Computed values

Task: estimate the r2SCAN result for strontium silver phosphide (SrAgP) (P63/mmc, no. 194).
Answer: high-frequency dielectric constant 10.90

Task: estimate the r2SCAN result for the (010) surface of MnCoP4 (P21212) (no spin).
Answer: E_surf 1.75 J/m²

Q: What does r2SCAN give for SrCdO2 (P3m1)?
A: The ΔH_f is -2.04 eV per atom.

Q: What does r2SCAN give for iridium platinum phosphide (Ir2Pt3P10) (Pc, no. 7)?
A: The modulus of rigidity (G) is 135 GPa and the Young's modulus (Y) is 330 GPa.

Task: estimate the r2SCAN result for Fe4CoAlSi4 (P4mm).
Answer: atomic volume 10.4 Å³ per atom

Q: What does r2SCAN give for Mn5Fe4Sb2Se5 (I4/mmm, no. 139)?
A: The calculated density is 6.20 g cm⁻³, the E_hull (compound itself excluded from the hull) is 98 meV atom⁻¹, the cohesion energy is 3.77 eV per atom and the DOS at E_F is 0.18 per eV per atom.

Q: What does r²SCAN+U give for Fe2SiO4 (Pnma)?
A: The ΔH_f is -2.20 eV per atom.
As measured, it has a formation enthalpy of -1481.6 kJ/mol, or -2.1937 eV/atom (fayalite, 298.15 K).

Q: What does r2SCAN give for titanium copper carbide (Ti2CuC) (P63/mmc, no. 194) (remark: the magnetic order is undecided)?
A: The magnetic moment is 0.12 Bohr magnetons per atom.

Task: estimate the r²SCAN with the gap of HSE06, with independent particles result for zinc tin bromide (ZnSn2Br6) (Cm, no. 8).
Answer: optical constant k of the film at 193 nm 1.51 and 193 nm refractive index (RI) of the film 1.68

Task: estimate the r²SCAN+rVV10 result for the TeOBr2 (010) surface (Imm2, no. 44).
Answer: ionization energy 6.90 eV

Task: estimate the r2SCAN result for magnesium zinc fluoride (MgZnF4) (I-4m2, no. 119).
Answer: ΔH_f -3.17 eV per atom

Task: estimate the r²SCAN+rVV10 result for mercury zinc beryllium telluride (HgZnBe2Te4) (Pc, no. 7).
Answer: atomic volume 26.4 Å³ per atom